Computed values

PBE run on zinc blende CdSe, In on the Cd site (InCd), 1 in 16 finished: substitution energy = 0.61 eV